- thermal ALD of Rh on Rh(111) from [RhCl(CO)2]2, then HI, then H2, doses: 10 Pa for 2 s then 100 Pa for 10 s then 100 Pa for 10 s, with 5 s purges: a mean-field microkinetic model on r²SCAN+rVV10//rev-vdW-DF2 (worse than guessing on published processes) (remark: this model missed its lab check; the model has no sink for the precursor's carbon, so any that stays limits growth; the slab's lower magnetic state isn't used; no growth of Rh; that may be false, as this functional puts deposition too far uphill; not yet steady) net Rh gain per ALD cycle at a substrate temperature of 100 °C 0.020 atoms/nm²